{"formula": "amorphous In-Ga-Zn-O (In:Ga:Zn = 1:3:2)", "case": "defect-free", "xc": "r2SCAN meta-GGA", "remark": "such values missed their lab check, which had only other elements; a learned potential made the glass", "mean absolute C_Q(¹¹⁵In), avg. of 6 quenched samples [MHz]": 208, "average magnitude of the ¹¹⁵In quadrupole coupling constant C_Q, lowest of 6 melt-quenched structures [MHz]": 176, "upper end of the range of mean ¹¹⁵In C_Q magnitudes across 6 quenched samples [MHz]": 251, "scatter (1σ) of the mean size of the quadrupole coupling C_Q of ¹¹⁵In (over 6 quenched samples) [MHz]": 25}